Computed values

Ir2 Si1 (Pnma, No. 62), Ga atom occupying a Si lattice site (Ga_Si), sublattice concentration 1/8 by r2SCAN -> substitution energy 0.80 eV
Hf1 S6 Sn2 (P-3m1, No. 164), Br atom occupying a S lattice site (Br_S) (site 1 of 3), sublattice concentration 1/24 by LDA (remark: doubtful: it includes the strain energy of another functional's geometry) -> substitution energy -0.16 eV
C3 Sc4 (I-43d, No. 220), La atom occupying a Sc lattice site (La_Sc), sublattice concentration 1/16 by PET-MAD-S 1.6 (machine-learned potential) -> substitution energy 2.03 eV
Ni1 Pd1 Zn5 (P4/mmm, No. 123), Pt atom occupying a Ni lattice site (Pt_Ni), sublattice concentration 1/4 by r2SCAN (remark: doubtful) -> substitution energy -0.95 eV
As2 B5 P2 Sb1 (R3m, No. 160), Bi atom occupying an As lattice site (Bi_As) (site 2 of 2), sublattice concentration 1/6 by HSE06 (remark: doubtful: it includes the strain energy of another functional's geometry) -> substitution energy 2.51 eV
Al7 Ti6 (R-3m, No. 166), Zn atom occupying an Al lattice site (Zn_Al) (6-fold site), sublattice concentration 1/28 by PBEsol -> substitution energy 0.04 eV
1T'-TaTe2 (C2/m), Bi substituting for Te (site 3 of 3), 1 in 18 by HSE06+D3(BJ) -> substitution energy 1.28 eV
Ag3 Y4 Zn1 (P4/mmm, No. 123), Ga atom occupying a Zn lattice site (Ga_Zn), sublattice concentration 1/4 by r2SCAN+SOC (remark: doubtful: it includes the strain energy of another functional's geometry) -> substitution energy -0.58 eV
Pt5In (P-62m), Fe substituting for Pt (next to 2 In and 10 Pt), 1 in 30 by HSE06 (remark: doubtful: it includes the strain energy of another functional's geometry) -> substitution energy -1.30 eV
PtPd5Ag4 (P4/mmm), Ni substituting for Pd (site 1 of 3), 1 in 20 by PET-OMat-S (machine-learned potential) -> substitution energy 0.69 eV
N2 V1 Zr1 (I41/amd, No. 141), Cr atom occupying a vanadium lattice site (Cr_V), sublattice concentration 1/8 by PBEsol (remark: not the ground state) -> substitution energy 1.13 eV
Hg2 Mg1 Se5 Zn2 (I-4m2, No. 119), In atom occupying a Zn lattice site (In_Zn), sublattice concentration 1/10 by HSE06 (remark: doubtful: it includes the strain energy of another functional's geometry) -> substitution energy 1.19 eV